DFT results

Compound, Symmetry, Case, Method, Remark, Result
a-InGaZnO4, -, "O atom (bonded to 1 In, 1 Ga and 1 Zn; 1.62 Å from the defect) at interstitial H (charge -1; as a hydroxyl; nearest metals In at 2.6 Å, Zn at 2.6 Å, Ga at 2.7 Å, In at 2.7 Å and In at 2.7 Å)", HSE06 on r²SCAN geometries, "such values missed their lab check; a learned potential made the glass; metals trap two of the electrons, and in HSE06 such forms are almost never as stable as charge +1", ¹⁷O C_Q 4.43 MHz
SbI3 adsorbed on α-cristobalite SiO2(101) with 4.9 single silanols per nm², -, "coverage 0.61 per nm², intact", ωB97M-V//r²SCAN+rVV10, the same calculation in r2SCAN+rVV10 missed its lab check, adsorption energy (negative if bound) -0.86 eV
bare monoclinic WO3(001), -, "ordered monolayer of the alcohol C18H38O (R-OH → RO* + H*, R = octadecyl, H* on a surface anion), 1.84 molecules per nm², 1 per cell", rev-vdW-DF2, "this kind of calculation missed its lab check; such changes were mostly too negative; protons moved, so the layer isn't quite the equation's product", "work function change upon coating (vacuum level shift, no band bending) -1.19 eV"
amorphous In-Ga-Zn oxide (In:Ga:Zn = 1:2:1), -, "In atom (with a share of the trapped electrons; neighbours O at 2.09, 2.15, 2.32 and 2.36 Å; nearest metal Ga at 2.67 Å; 1.62 Å from the defect) at an O vacancy (charge 0; the missing O was bonded to 1 In, 2 Ga and 1 Zn; nearest metals Ga at 1.6 Å, In at 1.6 Å, Zn at 1.9 Å, Ga at 3.2 Å and Ga at 3.2 Å)", r²SCAN ΔSCF, not checked against measurements; a learned potential made the glass; includes a lasting rearrangement of the glass, In 3d core-level shift (CLS) from the mean In binding energy in the pristine film -0.26 eV
the gas-phase dissociative electron attachment e⁻ + GeH3(OH) → GeH3⁻ + OH, -, -, r²SCAN-D4//ωB97X-D3(BJ), not checked against measurements, thermochemical onset at 0 K 2.48 eV
Al6Re intermetallic, Cmcm, O interstitial defect, r²SCAN + defect scattering theory, "not checked against measurements; only the initial slope, as a whole at.% may add far less", direction-averaged residual resistivity per atomic percent in the dilute limit 19.2 μΩ cm per at.%; specific residual resistivity along the a axis (dilute limit) 36.3 μΩ cm per at.%; b-axis residual resistivity per atomic percent in the dilute limit 10.4 μΩ cm per at.%; c-axis residual resistivity per atomic percent in the dilute limit 10.8 μΩ cm per at.%
"free-standing α-Al2O3 in the corundum structure (R-3c, (11-20) slab, thickness = 6 cation layers)", -, "indexed with a = 4.8 Å, b = 4.8 Å, c = 13.0 Å, slab cell relaxed in plane, per-area values normalized to the as-cut area, no adsorbates", r²SCAN+rVV10, this method missed its lab check, "bulk-referenced out-of-plane strain between cation planes 1 and 2 (labeled from the surface, two-face average) -0.3 %; bulk-referenced out-of-plane strain between cation planes 2 and 3 (labeled from the surface, two-face average) 0.6 %; bulk-referenced out-of-plane strain between cation planes 3 and 4 (labeled from the surface, two-face average) 0.4 %"
Si2N2O, Cmc21, "interstitial Ga, in the lowest form on its migration path", HSE06, not checked against measurements, "lowest of the three principal elastic dipole components, charge +1, Fermi level pinned to the VBM (positive = lattice dilation) 4.5 eV; P2 (principal elastic dipole components ordered P1 ≤ P2 ≤ P3, positive = expansive), q = +1, EF = E_VBM 4.5 eV; largest principal value of the elastic dipole tensor in charge state +1 with the Fermi level at the VBM (positive for lattice expansion) 10.1 eV"
elemental silicon (Si), -, "S on a lattice site, global-minimum configuration found for each charge state", HSE06, -, "elastic dipole P at charge +1, Fermi level at the valence band maximum, with Pij = P δij (positive for expansion of the host) -0.2 eV"
gas-phase reaction AlH2(CH3) → AlH(CH2) + H2, -, -, PBE0-D3(BJ), -, "imaginary frequency of the transition state (magnitude) 861 cm-1; breaking C-H bond distance at the TS 1.763 Å; breaking Al-H bond distance at the TS 1.786 Å; r‡(H–H), forming bond 0.933 Å"
gaseous RhOI2⁺, -, "triplet, rearranged, cation of: diiodooxorhodium", ωB97M-V//ωB97X-D3(BJ), "the singlet is spin-contaminated, so the true gap is probably about twice this", ΔE(triplet → singlet) excluding zero-point energy 0.35 eV
Mo(PF3)6 (g) + 18 CH3CH(CH3)OH (g) = Mo (s) + 18 CH3C(CH3)O (g) + 6 PH3 (g) + 18 HF (g), -, -, optB88-vdW//rev-vdW-DF2, "this method missed its lab check, putting depositions too far uphill", "ZPE-uncorrected reaction energy (electronic energies only) 24.84 eV; free energy of reaction, ΔGr, at 200 °C and a partial pressure of 1 bar for each gas 3.50 eV; free energy of reaction, ΔGr, at 300 °C and a partial pressure of 1 bar for each gas -0.26 eV; free energy of reaction, ΔGr, at 400 °C and a partial pressure of 1 bar for each gas -4.02 eV"
Cu2O(100) with 5.6 bridging OH per nm² (a model of copper's native oxide), -, "reaction O-H* + HfCl4 → O-HfCl3* + HCl at a full inhibitor layer of bis(dimethylamino)dimethylsilane (bound by SiMe2(NMe2)2 + H* → SiC4H12N* + C2H7N; 1.4 per nm²), 1.43 nm² cell, gas at 10 Pa", transition-state theory on rev-vdW-DF2//r²SCAN+rVV10, not checked against measurements; with estimated vibrations, "log10(net TOF / s⁻¹) at 150 °C, without competing reactions 0.7; log10(net TOF / s⁻¹) at 250 °C, without competing reactions 1.3; log10(net TOF / s⁻¹) at 350 °C, without competing reactions 1.0"
the reaction cyclo[C(CH2CH3)CH2CH2CHCH]* → EtCpH* + H* on Si-terminated IrSi(011) (axes b < a < c), -, EtCpH: 1-ethylcyclopentadiene, rev-vdW-DF2, -, "breaking C-H bond distance at the TS 1.77 Å; abs(ν_imag) at the TS, rigid slab 387 cm-1; net Bader charge of the adsorbate at the transition state -0.99 e; ZPE correction to the forward barrier -0.19 eV"
aqueous cleavage of the Si-N bond of SiCl(OH)2-NHSiH3 (a cluster model of nitride with leftover Cl) by F⁻, -, "3 added explicit waters, c(etchant) = 1 mol/L, along the associative path", ωB97M-V/SMD//B3LYP-D4, this method missed its lab check, "ΔEel(separated reactants → reactant complex) -63.4 kJ mol⁻¹; electronic energy of TS1 (Si–F bond formation) relative to the isolated reactants -50.4 kJ mol⁻¹; E_elec rel. to isolated reactants (INT, adduct) -95.3 kJ mol⁻¹; electronic energy of TS2 (Si–N bond cleavage and 2 H transfers) relative to separated reactants 9.8 kJ mol⁻¹; ΔE_elec of the product complex vs. separated reactants -108.7 kJ mol⁻¹"
amorphous HfO2 capacitor with TiN(001) electrodes and 5.2 excess O atoms per nm², -, added O atom (bonded to 1 Ti at 1.80 Å and 2 Hf at 2.17 to 2.24 Å; 1.8 Å into the amorphous HfO2 from the electrode's outer plane) at interstitial O (1.8 Å into the amorphous HfO2 from the electrode's outer plane) in a stack, LAK ΔSCF on r²SCAN geometries, "atoms' shifts narrowly missed their lab check; one small model of the interface; the stack has a lower, rebuilt form; includes a wider rearrangement of the stack; atoms move off their sites; the shift's zero is unsure by a few tenths of an eV", O 1s core-level shift relative to the mean binding energy 3 to 5.5 Å from the metal in defect-free amorphous HfO2 -0.21 eV
V_O defect in the interface region of a-SiO2 on a-InGaZnO4, -, "3.1 Å into the amorphous InGaZnO4 from interface 2, total charge 0, reaction: the O vacancy + H2 → 2 H on its cations", r²SCAN+rVV10, one path at one site in one model; an end point may not be fully relaxed; the path dips below its start; the path dips below its end; the reactants have a lower arrangement; not checked against measurements, energy change of the reaction (products minus reactants) -0.89 eV
β-Si3N4, P63/m, "vacancy of N, charge -1, on the N site with 3 Si at 1.73 to 1.74 Å", r2SCAN, the vacancy's electrons may be shared out unevenly, "atoms-in-molecules (AIM) charge of one silicon atom 1.3 Å from the defect's center 2.31 e; Si Bader charge (mean of 2 atoms, 1.7 Å from defect centre) 1.94 e; atoms-in-molecules (AIM) charge of one nitrogen atom 2.6 Å from the defect's center -2.29 e; N Bader charge (mean of 4 atoms, 2.7 Å from defect centre) -2.29 e; N Bader charge (mean of 2 atoms, 2.8 Å from defect centre) -2.30 e; N Bader charge (mean of 2 atoms, 3.1 Å from defect centre) -2.34 e"
aqueous silicon nitride etch step in which water breaks the Si-N bond of the model cluster SiF3-NHSiH3 with the help of ethylene diamine, -, "3 added explicit waters, c(etchant) = 1 mol/L, along the associative path", PBE0-D3(BJ)/SMD//B3LYP-D4, this method missed its lab check, "reactant-complex free energy at 25 °C, referenced to the free reactants 19.5 kJ mol⁻¹; relative Gibbs energy of intermediate 1 (adduct, 25 °C, separated reactants = 0) -5.6 kJ mol⁻¹; free energy of the second transition state (2 hydrogen transfers) with respect to the isolated reactants at 25 °C -9.5 kJ mol⁻¹; Gibbs free energy of the second intermediate (adduct) relative to the separated reactants at 25 °C -52.5 kJ mol⁻¹; G(TS3, H transfer) − G(isolated reactants) at 25 °C -12.3 kJ mol⁻¹; G_rel of the 3rd intermediate (adduct, T = 25 °C, zero at isolated reactants) -21.8 kJ mol⁻¹"
tetragonal (P42/nmc) ZrO2 with Sn on 3.12% of the cation sites and uncompensated vacancies on 3.12% of the O sites, -, "stress-free, one quasi-random Zr31SnO62 cell", HSE06 on r²SCAN+rVV10 geometries, the same calculation in r2SCAN+rVV10 missed its lab check, "energy difference from the polar Pca2_1 phase, E − E(Pca2_1) 8.1 meV per formula unit"
amorphous SrTiO3, -, "reaction Sr-O + H2O → Sr-OH + H-O of one molecule with one Sr-O bond, at one 2.63 Å bond picked for a low transition state, with the attacked Sr bonded to 7 O, and the leaving O to 1 Ti and 3 Sr at angles of 90°, 118° and 145° to the bond, at the transition state", r²SCAN+rVV10, a learned potential made the glass; other bonds change too; the attacked bond doesn't fully break, net atomic charge on the attacked Sr (Bader) 1.62 e; Bader effective charge of the departing O atom -1.31 e; Bader charge on the O atom of the molecule -1.35 e; net atomic charge of the transferred H from Bader analysis 0.60 e
CO adsorbed on Ru(0001) with an O precoverage of 7.9 nm⁻², -, 1.02 nm² surface supercell, RPBE//rev-vdW-DF2, the same calculation in rev-vdW-DF2 missed its lab check on clean surfaces, adsorption energy E_ads (negative = bound) -1.17 eV; change in adsorption energy relative to the clean surface (positive = weaker binding) 0.48 eV
aqueous cleavage of the Ge-O bond of Ge(OH)2F-OSiH3 (a cluster model of SiGe's oxide) by H2O2 (keeping its O-O bond), -, "3 added explicit waters, c(etchant) = 1 mol/L, along the associative path", ωB97M-V/SMD//B3LYP-D4, this method missed its lab check, ΔEel(separated reactants → reactant complex) -46.6 kJ mol⁻¹; electronic energy change from the isolated reactants to the first TS (germanium–oxygen bond formation and hydrogen transfer) -28.5 kJ mol⁻¹; first-intermediate (adduct) electronic energy relative to the free reactants -45.9 kJ mol⁻¹; electronic energy of the second transition state (hydrogen transfer) with respect to the isolated reactants -23.1 kJ mol⁻¹; electronic energy ΔE of intermediate 2 (adduct) referenced to the free reactants -29.9 kJ mol⁻¹; ΔEel of the Ge–O bond-breaking transition state TS3 vs. separated reactants -11.7 kJ mol⁻¹
AlCl4(a) → AlCl3(a) + Cl(a) on RhAl(110)-Al/Rh, -, -, harmonic transition-state theory on rev-vdW-DF2, this method missed its lab check on barriers, "log10(kf/s⁻¹) at 200 °C 7.3; log10(kf/s⁻¹) at 300 °C 8.2; log10(kf/s⁻¹) at 400 °C 8.8; log10 of the site-normalized backward rate constant in s⁻¹ at unit coverages, 300 °C 4.3"
gas-phase dissociation AlMe2(iPr) → AlMe2 + iPr, -, -, PBE0-D3(BJ)//ωB97X-D3(BJ), not checked against measurements, bond cleavage energy at 0 K 2.86 eV
HfSiO4, I41/amd, In on Si's site, r²SCAN with HSE06 band edges + a polaron self-interaction correction, the host's gap may be too narrow; the carriers probably lie mostly on the host's atoms; this method missed its lab check, (1−/0) acceptor level above the valence band 1.37 eV; (1−/0) acceptor level below the conduction band 5.88 eV
silyl-transfer reaction In(CH3)3 + SiH2Cl2 → In(SiHCl2)(CH3)2 + CH4 in the gas phase, -, -, ωB97M-V//ωB97X-D3(BJ), not checked against measurements, "ΔH of reaction at 298 K -50.0 kJ mol⁻¹; reaction Gibbs free energy (T = 100 °C, p = 1 bar) -43.2 kJ mol⁻¹; reaction Gibbs free energy (T = 200 °C, p = 1 bar) -40.6 kJ mol⁻¹; reaction Gibbs free energy (T = 300 °C, p = 1 bar) -37.8 kJ mol⁻¹; reaction Gibbs free energy (T = 400 °C, p = 1 bar) -34.9 kJ mol⁻¹"
h-boron nitride, P63/mmc, "N-site Si, growth conditions chosen to minimise the dopant's formation energy, chemical potentials of 0 eV (Si) and -2.75 eV (N) referenced to the elements", r²SCAN+rVV10 with HSE06 band edges + a polaron self-interaction correction, not converged with the cell's size; not checked against measurements, ΔEf(q = 0) with the Fermi energy at the VBM 6.45 eV; ΔHf (EF = E_VBM + Eg/2) 6.45 eV
cubic diamond (carbon), -, "vacancy-H pair (Vac_{C}–H_{i}), global-minimum configuration found for each charge state", r2SCAN, -, "lowest of the three principal elastic dipole components, charge +1, Fermi level pinned to the VBM (positive = lattice dilation) 2.3 eV; P2 (principal elastic dipole components ordered P1 ≤ P2 ≤ P3, positive = expansive), q = +1, EF = E_VBM 2.5 eV; largest principal value of the elastic dipole tensor in charge state +1 with the Fermi level at the VBM (positive for lattice expansion) 15.4 eV"
formation of [Ga(CH3N5)(OH)(H2O)4]²⁺ from [Ga(H2O)6]³⁺ and CH2N5⁻ in aqueous solution with release of H2O, -, "ligand, in any protonation state: 5-aminotetrazolate", ωB97M-V/SMD//B3LYP-D4 with 12 explicit outer waters plus a DLPNO-CCSD(T) correction found without them, the same calculation in ωB97M-V/SMD missed its lab check; the method's mean absolute error on like measurements is 2.3 log units, log10 of the complex formation constant at 25 °C 3.8
Si dangling bond (backed by two Ge and one O) with added H near the interface of HfO2/SiO2 on Si0.75Ge0.25(001) strained to Si, -, "0.4 Å into the Si0.75Ge0.25 from interface 4, lower (001) face of Si0.75Ge0.25 against SiO2", r2SCAN, one site in one model; a lower structure may be missing; the same calculation in HSE06 missed its lab check, "passivation energy referenced to molecular H2 (negative = exothermic, EF at mid-gap of Si0.75Ge0.25) -1.33 eV"
amorphous In-Ga-Zn oxide (In:Ga:Zn = 2:1:1), -, "H atom (neighbours In at 1.95 Å (which has 4 O), In at 2.03 Å (6 O); nearest O at 2.60 and 2.66 Å) at an O vacancy holding one H (charge 0; as H on metal; the missing O was bonded to 3 In and 1 Zn; nearest metals In at 1.8 Å, Zn at 2.1 Å, In at 2.2 Å, In at 2.4 Å and Ga at 3.3 Å)", r2SCAN, a learned potential made the glass; it may ionize in a larger cell; this form is never the stable one in HSE06, s-orbital spin population in the atom's PAW sphere 0.060 electrons